Computed values

orthorhombic Zr2TiBi [Cmcm], under uniaxial strain of -2.25% in the [001] direction, other dimensions fixed
functional: r²SCAN
electronic DOS in a window of about ±0.2 eV centered on the Fermi energy: 0.952 states/eV per atom

rhombohedral Ge3Si3N8 [R3], +1.5% uniaxial strain parallel to [0001]
functional: GW (G₀W₀@r2SCAN)
computed minimum vertical band gap: 5.138 eV

tetragonal Mg2ZrCu4Ge [P4/mmm]
functional: GGA-PBEsol
computed band gap: 0.00 eV

tetragonal CO2 [P42/mnm], pressurized to 1.5 GPa
functional: rVV10
G_Hill: 7.20 GPa
VRH Young's modulus: 19.28 GPa
C11: 22.27 GPa
C12: 18.79 GPa
C13: 17.28 GPa
experiment: CO2 (solid, Pa-3) at ambient pressure: Young's modulus 13.12 GPa (80 K)

TiGeO4 [I-4], +0.75% biaxial strain in the (001) plane
functional: HSE
lattice constant a: 5.667 angstrom
c lattice constant: 8.068 angstrom
mass density: 2.365 g/cm3
mean distance to the closest neighbouring atom: 1.744 angstrom
shortest center-to-vertex distance in the O coordination polyhedron: 1.734 angstrom
longest O–neighbour distance in the first coordination sphere: 1.792 angstrom

LaAg2InO2Se2 [P4mm], on the lattice of LaAg2BiO2Se2
functional: HSE
computed band gap: 0.00 eV

monoclinic Sc2Mg3Ge [Pm]
functional: PET-OMat-S (machine-learned potential)
G_Hill: 29.67 GPa
VRH Young's modulus: 74.32 GPa
isotropic Poisson ratio (VRH): 0.253
aggregate compressional wave velocity V_P: 5.408 km/s
isotropic aggregate V_S: 3.112 km/s
Debye temperature (elastic): 371.4 K

rhombohedral GaAl6N4As3 [R3m]
functional: PET-MAD-S 1.6 (machine-learned potential)
remark: without LO-TO splitting
highest optical phonon frequency at Γ: 751 cm^-1

hexagonal CaPtO3 [P6322]
functional: GGA-PBEsol
remark: doubtful
average electron effective mass: 1.77 m₀

rhombohedral B4Al3NAs6 [R3m]
functional: PET-OMat-S (machine-learned potential)
heat of formation: 0.18 eV atom⁻¹

epsilon-Bi2O3, +2% uniaxial strain parallel to [100]
functional: optB88-vdW
computed band gap: 2.25 eV
experiment: unstrained Bi2O3 (α, monoclinic, P21/c): band gap 2.8 eV

tetragonal ZrTiPd2Cu2Al2 [P-4m2], under uniaxial strain of +2.25% in the [001] direction, other dimensions fixed
functional: r²SCAN
mean distance to the closest neighbouring atom: 2.680 angstrom
shortest center-to-vertex distance in the Al coordination polyhedron: 2.644 angstrom
longest Al–neighbour distance in the first coordination sphere: 3.221 angstrom